Simulation summary

Calculations on ordered W0.5Mo0.5O3 in No. 103 with LDA yield a hole mass (harmonic mean over directions) of 1.735 m_e. Calculations on the (010) surface of Al6P4SbAs in No. 8 (17.9 Å slab) with HSE06@PBE yield an electron affinity of 4.2 eV. With PBE, we obtain for the (100) surface of MgGeO3 in No. 12 (12.4 Å slab) an electron affinity of 4.9 eV. Calculations on the (001) surface of Ru2Rh in C2/c (10.6 Å film) with PBE (remark: doubtful: it includes the strain energy of another functional's geometry) yield a surface energy of 2.4 J/m². With WC, we obtain for the (001) surface of osbornite (TiN) (14.9 Å slab) a calculated band gap of 0.0 eV. When bulk TiN (rock-salt (B1), Fm-3m) is measured, the band gap is 0 eV (a metal, no gap). Calculations on a two-dimensional crystal of MoS2 with r2SCAN+D3(BJ)-ATM yield an ionization potential of 6.1 eV. With r2SCAN+D3(BJ), we obtain for a two-dimensional crystal of WS3 in No. 130 (layer count 2) an electron affinity of 4.7 eV. Calculations on the (11-20) surface of 2H-LiNbS2 in P63/mmc (5.0 Å film) with PBEsol yield a mean distance to the nearest neighbour of 2.409 Å, a distance between the film's outermost nuclei of 3.646 Å and a shortest distance between two atoms of 2.335 Å. With PBEsol, we obtain for the (010) surface of PbSi2Ge3 in No. 44 (18.4 Å slab) a surface energy of 1.1 J/m². With PBE, we obtain for a neutral Te vacancy in Hf2S3Te in P3m1 (24-atom cell, from the pure elements) (remark: doubtful: it includes the strain energy of another functional's geometry) a defect formation energy of 2.6 eV. Calculations on ordered W0.5Mo0.5STe in No. 8 with vdW-DF2 (remark: doubtful: it includes the strain energy of another functional's geometry) yield an energy of formation of -0.3 eV per atom. With PBE, we obtain for an As atom occupying a Se lattice site (site 2 of 4) in Ga4FeAgSe8 in No. 1 (1 out of 16) a lattice constant a of 5.463 Å, a lattice constant b of 7.066 Å, a lattice constant c of 10.47 Å, a mean distance from the doped site to its 3 nearest neighbours of 2.464 Å and a change in volume per atom of -0.711 %. Calculations on a neutral vacant O site in montroydite (HgO) in No. 62 (periodic cell with 32 atoms) with r2SCAN+D3(BJ) yield a mean outward shift of the defect site's first shell of neighbours of -0.282 Å and a largest shift of a host atom of 0.402 Å. Calculations on a neutral Pt-on-Ge antisite in PtGe2 in No. 58 (24-atom supercell, Pt-rich conditions) with vdW-DF-cx (remark: doubtful: it includes the strain energy of another functional's geometry) yield a defect formation energy of 0.7 eV. With rVV10, we obtain for a two-dimensional crystal of ordered W0.5Mo0.5Te2 in No. 8 (layer count 3) (remark: doubtful) an ionization potential of 4.8 eV. With LDA, we obtain for a two-dimensional crystal of NbS2Cl2 in No. 12 (layer count 2) a calculated smallest direct gap of 1.431 eV.